Simulation summary

| Formula | System | Functional | N-Ga bond length (min) [Å] | Largest bonded N–Ga distance [Å] | N–C bond length to the adsorbate [Å] |
|---|---|---|---|---|---|
| pristine GaN (10-10) facet | surface N atom (bonded to 3 Ga, and to C of the adsorbate; level with the adsorbate-free surface's top heavy atom; one of 2 alike) beside intact adsorbed hexafluorobutadiene, coverage 1.01 per nm² | r²SCAN+rVV10 | 1.92 | 2.08 | 1.43 |